| formula | space group | case | method | result |
|---|---|---|---|---|
| ordered W₀.₅Mo₀.₅S₁.₅Te₀.₅ | P3m1 | +1.5% shear strain between [1-100] and [0001] | PBE0@PBE | theoretical band gap 1.56 eV |
| NiCoSi₄ | R3̄m | - | PBE | density of states within about 0.2 eV of the Fermi level 0.190 states/eV per atom |